We ran rVV10 on a 2D form of As2Se3 (space group P-3m1) (3 monolayers) and found that its ionization energy is 5.45 eV.
When the (11-20) AlHf4C2Te surface (space group P-6m2) (slab thickness = 5.0 Å) is calculated with HSE06 hybrid DFT, the work function is 3.75 eV.
When Br at the Se position in AlZnAsSe (space group R3m) (1 out of 7) is calculated with r2SCAN meta-GGA, the lattice constant a is 4.014 Å, the lattice constant c is 19.77 Å, the mean distance from the doped site to its 4 nearest neighbours is 2.740 Å and the change in volume per atom is 0.989 %.
We ran HSE06 hybrid DFT on the (110) AgMg3Sr4 surface (space group P4/mmm) (slab thickness = 14.3 Å) and found that its work function is 2.79 eV.